Simulation summary

* InGa₃Al₂As₆ (Pmm2, No. 25): r2SCAN density 4.833 g/cm³, mean distance to the nearest neighbour 2.468 Å, lattice constant a 4.061 Å, lattice constant b 12.20 Å, lattice constant c 5.740 Å, mean distance from the As site to its 4 nearest neighbours 2.489 Å
* CsICl₂ (P6₃/mmc, No. 194): r2SCAN density 2.568 g/cm³, mean distance to the nearest neighbour 2.808 Å, lattice constant a 5.753 Å, lattice constant c 14.92 Å, mean distance from the Cs site to its 6 nearest neighbours 3.518 Å; vs experiment: CsICl2 (R-3m): density = 3.86 g/cm³
* In₄S₄TeSe (Imm2, No. 44): r2SCAN density 4.152 g/cm³, mean distance to the nearest neighbour 2.511 Å, lattice constant a 7.428 Å, lattice constant b 7.602 Å, lattice constant c 11.25 Å, mean distance from the In site to its 4 nearest neighbours 2.549 Å
* Y3HfZr2P6 (C2/m): r2SCAN density 5.543 g/cm³, mean distance to the nearest neighbour 2.690 Å, lattice constant a 6.659 Å, lattice constant b 11.53 Å, lattice constant c 6.724 Å, β of the conventional cell 109.3 °
* BaCa3Si8 (R32): r2SCAN density 2.971 g/cm³, mean distance to the nearest neighbour 2.625 Å, lattice constant a 9.201 Å, lattice constant c 11.03 Å, mean distance from Ba to its 8 nearest neighbours 3.302 Å, mean distance from Ca to its 8 nearest neighbours 3.221 Å
* TaNbAs₂O₁₀ (Amm2, No. 38): r2SCAN density 4.700 g/cm³, mean distance to the nearest neighbour 1.765 Å, lattice constant a 6.782 Å, lattice constant b 6.750 Å, lattice constant c 9.010 Å, mean distance from the As site to its 5 nearest neighbours 1.762 Å
* HfMnCoRh (F4̄3m, No. 216): r2SCAN density 11.02 g/cm³, mean distance to the nearest neighbour 2.685 Å, lattice constant a 6.200 Å, mean distance from the Co site to its 8 nearest neighbours 2.685 Å
* Hg8S7Se (P3m1): r2SCAN density 7.480 g/cm³, mean distance to the nearest neighbour 2.572 Å, lattice constant a 4.213 Å, lattice constant c 27.55 Å, mean distance from the Hg site to its 4 nearest neighbours 2.582 Å
* BaSr₂La (P4/mmm, No. 123): PBEsol density 3.885 g/cm³, mean distance to the nearest neighbour 3.911 Å, lattice constant a 4.363 Å, lattice constant c 10.14 Å, mean distance from the Sr site to its 13 nearest neighbours 4.151 Å
* Ti3Ni3InGa2 (Amm2): r2SCAN density 7.367 g/cm³, mean distance to the nearest neighbour 2.468 Å, lattice constant a 3.163 Å, lattice constant b 11.88 Å, lattice constant c 6.888 Å, mean distance from Ga to its 4 nearest neighbours 2.446 Å
* hcp Pd (P63/mmc): PBEsol density 12.10 g/cm³, mean distance to the nearest neighbour 2.719 Å, lattice constant a 2.719 Å, lattice constant c 4.562 Å, mean distance from the Pd site to its 12 nearest neighbours 2.744 Å; vs experiment: Pd (Fm-3m): density = 12 g/cm³ (at STP)
* CdZn₄Te₅ (R3m, No. 160): r2SCAN density 5.629 g/cm³, mean distance to the nearest neighbour 2.664 Å, lattice constant a 4.374 Å, lattice constant c 54.05 Å, mean distance from the Te site to its 4 nearest neighbours 2.688 Å